rev-vdW-DF2 run on CF3COOH on TiN(111) covered by a full layer of O at the positions the next N atoms would take, coverage 1.08 per nm², reacted: split into C2O2F3 (on Ti) and H (on O), 1 O-H bond opened (remark: not checked against measurements; an idealized termination; other products may be lower) finished: reactive adsorption energy from the gas (negative if exothermic) = -1.07 eV
r2SCAN ΔSCF on r2SCAN+rVV10 geometries run on bare non-crystalline InGaZnO4, surface In atom (bonded to 4 O, and to Cl of the adsorbate; 1.2 Å below the adsorbate-free surface's top heavy atom) beside intact adsorbed TiCl4, coverage 0.86 per nm² (remark: its lab check passed, but had no case like this; one small patch, and a learned potential made the glass) finished: core-level In 3d5/2 binding-energy shift (relative to the substrate's own line) = 0.35 eV, initial-state part of the In 3d5/2 shift (relative to the substrate's own line) = 0.32 eV, final-state (screening) part of the In 3d5/2 shift (relative to the substrate's own line) = 0.03 eV
r2SCAN+rVV10 run on bare (010) surface of β-Ga2O3, reaction Ga(acnac)3* + 3 H* (on O) → Ga vacancy holding 3 H + Ga(acnac)3(g) (acnac = 4-iminopent-2-en-2-olate) at a top Ga atom (originally bonded to 3 O), 1.37 nm² cell (remark: not checked against measurements; a state may be metastable; crowded by its periodic images; the surface is metastable, as it has a lower form) finished: desorption energy of the etch product = 3.53 eV
a collision-limit estimate on ωB97M(2)//PBE0-D3(BJ) run on gas-phase reaction IrCp(vtms)(CO) → IrCp(CO) + SiMe3(vinyl), vtms: vinyltrimethylsilane (remark: not checked against measurements; a ground state's spin is unsure) finished: log10 of an upper bound on the high-pressure rate constant in s⁻¹ (200 °C) = -9.9, log10 of an upper bound on the high-pressure rate constant in s⁻¹ (300 °C) = -4.5, log10 of an upper bound on the high-pressure rate constant in s⁻¹ (400 °C) = -0.7
PBEsol ΔSCF on r2SCAN+rVV10 geometries run on (2×1)-reconstructed Si(100) surface with each dimer atom capped by one Cl, C atom (in C4H10AlO; bonded to 3 H and Al) of reacted AlMe2(OiPr) (split into C4H10AlClO (with Cl from the slab, with no bond to the surface) and CH3 (on Si)), coverage 0.85 per nm² (remark: not checked against measurements; other products may be lower) finished: core-level C 1s binding-energy shift (relative to C bonded to 3 H and Al in gaseous AlMe2(OiPr)) = -0.57 eV
HSE06 on r2SCAN geometries run on amorphous In-Zn oxide (In:Zn = 1:3), O atom (bonded to 1 In and 3 Zn; 3.33 Å from the defect) at an O vacancy holding two H (charge +2; as one H on metal and a hydroxyl; the missing O was bonded to 2 In and 2 Zn; nearest metals Zn at 1.8 Å, Zn at 2.3 Å, In at 2.5 Å, In at 2.6 Å and Zn at 2.8 Å) (remark: such values missed their lab check; a learned potential made the glass) finished: quadrupole coupling C_Q of ¹⁷O = -2.65 MHz
LAK run on Cu4Y3Ge4 [Immm, orthorhombic], r2SCAN structure, axes a < b < c finished: ballistic conductance per area (across the (111) plane) = 0.282 ×10¹⁵ S/m²
rev-vdW-DF2 run on the reaction CH3N(CH3)CHC(CH2)O* + O* → CH3N(CH2)CHC(CH2)O* + OH* on Cu(111) (remark: this method missed its lab check) finished: activation barrier from the separately adsorbed reactants = 0.53 eV
r2SCAN with HSE06 band edges + a polaron self-interaction correction run on β-Si3N4 [P63/m], K on Si's site (remark: an unsure finite-size correction; the host's gap may be too narrow) finished: transition level above valence band (-2/-3) = 3.11 eV, transition level below conduction band (-2/-3) = 2.66 eV
rev-vdW-DF2 run on Ti_2 cluster on the clean GaAs(110) surface, lowest form found, including any reaction with the surface (remark: the same calculation in r2SCAN+rVV10 missed its lab check; it reacts with the surface, and a lower structure may well be missing) finished: binding energy per atom against isolated adatoms (positive if bound) = 0.70 eV, energy per atom relative to the bulk metal = 0.65 eV, binding energy per atom against free atoms (positive if bound) = 4.73 eV
rev-vdW-DF2 run on SiOH adsorbed on Ru(10-15) (remark: this method missed its lab check) finished: formation energy (against H2O(g), SiH4(g) and H2(g)) = -3.31 eV
r2SCAN+rVV10 run on Mo(110) (clean surface), reaction InMe3 → InMe2* + Me* (InMe3 = trimethylindium) at a full inhibitor layer of aniline (bound by aniline → C6H6N* + ½ H2; 2.6 per nm²), less one molecule per cell,, 1.54 nm² cell (remark: not checked against measurements; other bonds change too) finished: reaction energy (from the separated reactants to the adsorbed products) = -3.51 eV
DFT (r2SCAN) run on O vacancy in Ti3AlC(001)/m-HfO2(001)/Ti3AlC(001), 7.5 Å from the electrode's outer plane at interface 2, in the monoclinic HfO2, at a site bonded to 3 Hf, 7.5×10¹³ per cm² (remark: one site in one model) finished: charge state at the electrode's Fermi level = 0.00 e, number of Bader electrons that the electrode gains from the defect = 0.00, shortest distance across the vacancy, Hf-Hf = 3.30 Å
DD-PBE0 on r2SCAN+rVV10 geometries run on rutile TiO2 with 1 Y for Ti and 1 Cl for O in 8 formula units, lowest arrangement found, stress-free, space group Cm (remark: not checked against measurements; its symmetry isn't settled) finished: calculated band gap = 3.66 eV
HSE06-D3(BJ)//r2SCAN+rVV10 run on amorphous SiO2 surface with OSiMe3 and OH coverages of 2.1 and 2.1 nm⁻², respectively, etch step (*O)3Si(OH) + HF(g) → (*O)2SiF(OH) + *OH (HF breaking the Si-O back bond), at the Si that starts bonded to O at 1.60, O at 1.61, O at 1.62 and O at 1.65 Å, whose 1.60 Å bond breaks, 1.45 nm² cell (remark: r2SCAN+rVV10 missed its lab check on barriers; one patch of a glass that a learned potential made; one site of one small amorphous model) finished: activation barrier (from the adsorbed state) = 1.51 eV, transition-state energy (relative to the separated reactants) = 1.09 eV, reverse barrier = 0.47 eV
r2SCAN+rVV10 run on SiH4 adsorbed on bare α-MoO3(010), coverage 0.77 per nm², intact (remark: at best metastable, as a reacted form is lower in r2SCAN+rVV10) finished: net Bader charge on the adsorbate = 0.03 e, vacuum level shift on adsorption = -0.07 eV
BEEF-vdW on rescaled rev-vdW-DF2 geometries run on Si in place of one Ti atom 4.7 Å below the Si-terminated C54-TiSi2(111) surface, axes a < b < c (remark: the same calculation in rev-vdW-DF2 missed its lab check on pure metals; the clean surface is partly reconstructed) finished: substitution energy (Si taken from solid Si, Ti returned to solid Ti) = 4.09 eV
DFT (PBEsol) run on Pca2₁ HfO2 with 6.25% Nd on cation sites, compensated by vacancies on 1.56% of O sites, stress-free, one quasi-random Hf30Nd2O63 cell, single domain, axis 1 the long one and 3 along the polarization as counted from fluorite (remark: not checked against measurements) finished: elastic constant C44 = 85 GPa, elastic constant C55 = 79 GPa, elastic constant C66 = 115 GPa
ωB97M-V//ωB97X-D3(BJ) run on gas-phase dissociative electron attachment e⁻ + Ta(O)Me → TaO⁻ + CH3 (remark: not checked against measurements; spin-contaminated) finished: thermochemical threshold energy at 0 K = 1.81 eV
transition-state theory on r2SCAN+rVV10 run on W(110) (clean surface), reaction [C4H10O3P]H* + Hf(NEtMe)4 → [C4H10O3P]Hf(NEtMe)3* + HNEtMe (Hf(NEtMe)4 = tetrakis(ethylmethylamido)hafnium) at a full inhibitor layer of butylphosphonic acid (bound by BuPO3H2 → PC4H10O3* + ½ H2; 5.4 per nm²), 1.48 nm² cell, gas at 10 Pa (remark: not checked against measurements; from a constrained structure, not a true saddle; with estimated vibrations) finished: Arrhenius activation energy of the reaction from the adsorbed state (250 °C) = 5.72 eV, log10 of the prefactor of the reaction from the adsorbed state in s⁻¹ (250 °C) = 9.4, log10 of the rate constant of the reaction from the adsorbed state in s⁻¹ (250 °C) = -45.7, log10 of the reaction probability per collision (250 °C) = -60.3
RPBE//rev-vdW-DF2 run on transfer of an N,N'-diisopropylacetamidinato ligand from Al(iPr-amd)(C2H5)2* to the Al/Co-terminated CoAl(110) surface, leaving Al(C2H5)2*, iPr-amd: N,N'-diisopropylacetamidinate (remark: this method puts whole depositions too far uphill) finished: reaction energy (each species adsorbed separately) = -0.44 eV
r2SCAN+rVV10 run on methylated silica glass (SiCOH) with three Si atoms for every two methyl groups (simulation cell Si27C18O45H54), one CH4 molecule, at one cell's bottleneck, centred 2.17 Å from the nearest atom of the undisturbed glass, closest contact H to H 2.23 Å, at the transition state (remark: the glass is a bond-switching model) finished: harmonic wavenumber of the guest with the glass held still (highest mode) = 3210 cm-1, harmonic wavenumber of the guest with the glass held still (2nd highest mode) = 3140 cm-1, harmonic wavenumber of the guest with the glass held still (3rd highest mode) = 3140 cm-1, harmonic wavenumber of the guest with the glass held still (4th highest mode) = 3030 cm-1, harmonic wavenumber of the guest with the glass held still (5th highest mode) = 1550 cm-1, harmonic wavenumber of the guest with the glass held still (6th highest mode) = 1540 cm-1
r2SCAN ΔSCF on HSE06 geometries run on Al2O3 film on the GaN(0001) substrate, O atom (bonded to 3 Al at 1.79 to 2.17 Å; 5.1 Å from the defect's centre; 4.7 Å into the amorphous Al2O3 from the interface at the N face (000-1) of GaN) at an O vacancy (charge 0; 4.8 Å into the amorphous Al2O3 from the interface at the Ga face (0001) of GaN) in a stack (remark: atoms' shifts narrowly missed their lab check; one small model of the interface; the glass has partly ordered) finished: core-level O 1s binding-energy shift (relative to the same atom without the defect) = -0.03 eV
DFT (PBEsol) run on rutile TiO2 with 1 Ca_Ti and 2 H_i per 16-f.u. cell, lowest arrangement found, stress-free, space group P1, the ideal rutile cell's axes a ≤ b (remark: not checked against measurements; the rutile cell can't hold a distortion that may lower it) finished: lattice constant a = 4.570 Å, lattice constant b = 4.705 Å, lattice constant c = 2.983 Å, volume per formula unit = 32.06 Å³, largest deviation of a cell angle from 90° = 1.5 degrees